Computed values

formula; symmetry; system; method; remark; total magnetic moment per atom [μB/atom]
NiFe intermetallic; P6̄m2, no. 187; (112̄0) slab, slab thickness = 4.9 Å; DFT-PBEsol; -; 1.8
bcc Fe; Im-3m; (111) surface, 7.2 Å film; DFT-PBEsol; doubtful; 2.5